Simulation summary

crystal; symmetry; system; theory; remark; highest Γ-point phonon frequency [cm⁻¹]
Mg2Zn3Se4Te; R3m; -2.4% uniaxial strain parallel to [1-100]; r2SCAN; without LO-TO splitting; 342